With PBEsol, we obtain for MgNi₃Si₇ [R3̄c, no. 167] (wavelength: 350, thickness: 10) a minimum plasma frequency over polarization directions of 3.39 eV, a ratio of the second-largest to the largest principal plasma energy of 1, a R(350 nm) of 59 %, a −Re(ε)/Im(ε) at a wavelength of 350 nm of 0.28, a color coordinate L* of 83 and a CIE a* of -1.